First-principles data

HSE06 on r2SCAN+rVV10 geometries predicts that polar o-Hf<sub>0.5</sub>Zr<sub>0.5</sub>O<sub>2</sub> with 12.5% of the cations replaced by Dy and 3.12% of the O sites left vacant as compensation (cell relaxed to zero stress, single Hf<sub>14</sub>Zr<sub>14</sub>Dy<sub>4</sub>O<sub>62</sub> SQS, all units switched together through Pbcm, oxygen penetrating the cation planes) (remark: 4f levels left out) has a theoretical band gap (at the transition state) of 4.79 eV.